Calculations on an adsorbed Ru monomer on S-modified Cu(111) (¼ ML S) with transition-state theory on PBEsol (remark: not checked against measurements; a lower route may have been missed; functionals disagree on its spin; the added element's arrangement is assumed; the prefactor is assumed, and may be tenfold off) yield an adatom hop rate per path along the easy diffusion direction at 25 °C of 0.0043 s⁻¹, an adatom hop rate per path along the easy diffusion direction at 100 °C of 6.0 s⁻¹, an adatom hop rate per path along the easy diffusion direction at 250 °C of 25000 s⁻¹ and an adatom hop rate per path along the easy diffusion direction at 400 °C of 2.7e+06 s⁻¹.